Compound & Symmetry & Case & Method & Remark & Result \\
\hline
TiVC₂ & Pmmn & - & anisotropic Eliashberg theory in PBEsol & - & superconducting temperature by anisotropic Eliashberg theory 7.8 K \\
Sn₂O₃ (ditin trioxide) & R-3 & - & HSEsol & - & formation energy -1.53 eV per atom \\
MgIn₂SiP₄ & I-42m & - & r2SCAN+rVV10 & - & energy above competing phases 6 meV/atom \\
HfS (hafnium monosulfide) & P6₃/mmc & - & rev-vdW-DF2 & - & formation energy -1.49 eV per atom \\
L12 TiIr3 & Pm-3m & - & r²SCAN & - & density 18.17 g/cm³; energy above competing phases -109 meV/atom; cohesive energy 7.27 eV/atom; states at Fermi level 0.67 per eV per atom \\
K2InGaSn4 & Cc & (010) surface & r2SCAN+rVV10 & - & surface energy 0.69 J/m² \\
HgSiN & P-3m1 & - & r2SCAN+rVV10 & - & density 8.27 g/cm³; energy above competing phases 286 meV/atom; cohesive energy 3.95 eV/atom; states at Fermi level 0.19 per eV per atom \\
K₂Na₂BeP₂ & C2/m & - & r²SCAN & - & formation energy -0.53 eV per atom \\
Y2GaSbO7 & Imma & wavelength: 248, thickness: 2000, diameter: 50, bias: 3, gap: HSE06, bands: semilocal, shift: 0.22 & AMSET (on r2SCAN's bands) & with an input set by hand & mobility of electrons in the photodiode 62.0 cm²/(V s); mobility of holes in the photodiode 7.8 cm²/(V s) \\
SrMg3Al2Si2O10F2 & C2 & - & HSE06 & - & theoretical band gap 6.86 eV \\
Nb₂ZnN & P6₃/mmc & - & PBEsol & - & volume 13.9 Å³ per atom \\
BaNi₇Co₆O₁₈ & P-1 & - & r2SCAN+U & - & formation energy -1.27 eV per atom \\